{"formula": "Ir2PtPd2Ni3Si4", "sg": "Pm", "xc": "DFT (PBE)", "density of electronic states g(E) within roughly 0.4 eV on either side of the Fermi level [states/eV per atom]": 0.347, "enthalpy of mixing ΔH_mix from the Pm end members Pt3Pd2Ni3Si4 and Ir3Pd2Ni3Si4 [meV per atom]": -9.975}
{"formula": "ordered Hf0.4Zr0.2Ti0.4S2", "sg": "C2", "xc": "MACE-MPA-0+D3(BJ) (machine-learned potential)", "bulk modulus K [GPa]": 44}
{"formula": "zinc-blende CdS(110) slab", "sg": "F-43m", "case": "t_film = 4.2 Å", "experiment": "CdS (P63mc): electron affinity = 4.5 eV (n-type)", "xc": "DFT (PBE)", "E_vac − E_CBM [eV]": 3.92}
{"formula": "L10 PdNi(110) slab", "case": "t_film = 5.6 Å", "xc": "r²SCAN+rVV10", "work function Φ [eV]": 4.94}